Calculated properties

[Meep, on PBEsol] BiCZr3 (space group Cmcm), gap: HSE06: mask's best-focus shift between two pitches = 7.7 nm, dense-line contrast of the mask = 93.5 %